Calculated properties

r2SCAN meta-GGA run on Mn3Fe2Co2 in R-3m, (11-20) surface, 4.8 Å film (remark: doubtful) finished: surface energy per unit area = 3.26 J/m^2
PET-OMat-S (machine-learned potential) run on Ta5Co in Cmmm, (010) surface, 6.6 Å film finished: surface energy per unit area = 2.52 J/m^2